Computed values

orthorhombic barium aluminum silicide (Ba₃Al₂Si₂) (Immm), ε_biax = -0.5% in the (001) plane
functional: DFT-LDA
density of states within about 0.2 eV of the Fermi level: 0.492 states/eV per atom

trigonal FeCo₄Ni₃ intermetallic (P3m1)
functional: PET-OMat-S (machine-learned potential)
remark: without LO-TO splitting
highest zone-center phonon: 287 cm⁻¹

orthorhombic zirconium titanium germanide (ZrTiGe₂) (Amm2), ε_biax = +2% in the (001) plane
functional: revTPSS
density of states within about 0.2 eV of the Fermi level: 0.464 states/eV per atom

rhombohedral Hg₂SeTe (R3m), under an applied pressure of 3 GPa
functional: DFT (PBEsol)
change in volume: -5.523 %